Simulation summary

With r2SCAN meta-GGA, we obtain for Ta₂₅Ca₂C₂₇ (Immm) (closely spaced impurity pair) a shortest Ca···Ca pair distance d_min of 3.119 Å.
With r2SCAN meta-GGA, we obtain for CaSb₇Te₆ (Cm) (middle dopant pair) a shortest Ca···Ca pair distance d_min of 4.513 Å.